With r2SCAN+rVV10, we obtain for MgSb3 (space group Cmcm) a L* of 84, a CIELAB a* of 0.00, a b* of 5 and a CIE 1976 a,b chroma of 5.
Calculations on HfIr2Ni (space group P4/mmm) with r²SCAN yield a resistivity–mean free path product along the worst axis of 12.7 ×10⁻¹⁶ Ω m².
With r²SCAN, we obtain for AuCu2Sc (space group I4/mmm) a principal component of the electric field gradient at the scandium site of 3.05 ×10²¹ V/m², an electric field gradient asymmetry η at the scandium nucleus of 0.00, an absolute value of the nuclear quadrupole coupling constant of scandium of 16.2 MHz, a highest Sc NQR frequency of 3.48 MHz, a principal component of the electric field gradient at the copper site of -1.99 ×10²¹ V/m² and an electric field gradient asymmetry η at the copper nucleus of 0.00.
With r2SCAN+rVV10, we obtain for AcCs3Se6U2 (space group C2/m) a principal component of the electric field gradient at the actinium site of 14.0 ×10²¹ V/m² and an electric field gradient asymmetry η at the actinium nucleus of 0.02.